{"formula": "amorphous InGaZnO4 with a low mass density of 4.75 g cm⁻³", "case": "Ga atom (bonded to 4 O at 1.82 to 1.89 Å), defect-free, quenched sample 7", "xc": "r2SCAN with semicore states", "remark": "such values missed their lab check; a learned potential made the glass; the sign means little, as η is near 1", "quadrupole coupling C_Q of ⁷¹Ga [MHz]": 14.2}